Simulation summary

crystal; symmetry; system; theory; V/N [Å³ per atom]
niobium boride (Nb5B6); Cmmm, orthorhombic; -; r2SCAN; 10.8
Sr3V1.75Ti0.25O7; I4/mmm, tetragonal; statistically disordered mixed crystal; r2SCAN+U; 12.6
Y0.233Sr0.767Si; Cmcm, orthorhombic; statistically disordered mixed crystal; r2SCAN; 26.0
Ac3IS8Si2; C2/c, monoclinic; -; r2SCAN+rVV10; 26.4